DFT results

Formula  Space group  Case  lab value  Theory  Calculated band gap [eV]
monoclinic LaPd₂Sn₂  C2/m, No. 12  -  -  vdW-DF-C09  0.00
monoclinic Ag₄Zn(001) slab  C2/m, No. 12  9.0 Å film  -  HSEsol  0.00
monoclinic strontium dicarbide  C2/m, No. 12  -  -  BEEF-vdW  2.60
La2Co3Ir  R-3m  -  -  PBEsol+DMFT  0.00
orthorhombic BaPb₄Te₅  Immm, No. 71  -  -  TPSSh  1.66
tetragonal Ni₃ZnAl₂(110) slab  P4/mmm, No. 123  6.1 Å film  -  DFT (r2SCAN)  0.00
CoC4N2H4Cl2  Cmmm  sheet, 3 layers  -  HISS  3.11
tetragonal CaMgGa₃(100) slab  I-4m2, No. 119  6.3 Å film  -  DFT (r2SCAN)  0.00
WN2  P6422  (10-11) surface, 15.8 Å film  -  hybrid DFT (HSE06)  0.93
quartz-type germania  -  -  band gap = 6.6 eV (hexagonal, quartz type)  HISS  6.62
triclinic InGa₂As₂Sb  P1, No. 1  -  -  optB88-vdW  0.00
Hf4GeSi  P4/mcc  -  -  hybrid DFT (HSE06)  0.00
Co2Cu3  C2/m  -  -  r2SCAN+rVV10  0.00
tetragonal CaFeCoC₂  I-4m2, No. 119  -  -  optPBE-vdW  0.00
hexagonal CaCuAs  P-62m, No. 189  -  -  r2SCAN+D4  0.00
monoclinic SrYCuS₃(010) slab  P2₁/m, No. 11  3.9 Å film  -  hybrid DFT (HSE06)  3.04